Simulation summary

monoclinic Ca3MoO6 (P21/c, no. 14), (001) face, against: SiC
functional: r2SCAN
remark: from the mean of two faces 0.9 eV apart; about 0.8 eV more on a face of like energy
semilocal ionisation energy: 5.77 eV
semilocal electron affinity: 2.99 eV